a collision-limit estimate on PBE0-D3(BJ) predicts that the gas-phase reaction PdCl → Pd + Cl (remark: not checked against measurements) has a maximum possible log10 k∞ at 200 °C, k∞ in s⁻¹ of -17.9, a maximum possible log10 k∞ at 300 °C, k∞ in s⁻¹ of -12.3 and a maximum possible log10 k∞ at 400 °C, k∞ in s⁻¹ of -8.4.